compound, space group, functional, lowest optical phonon at the zone centre (negative if imaginary) [cm⁻¹]
monoclinic AuPtCa4, C2/c, SevenNet-0 (machine-learned potential), -46.84
hexagonal SnGa2Au2, P63/mmc, PET-MAD-S 1.6 (machine-learned potential), 28.94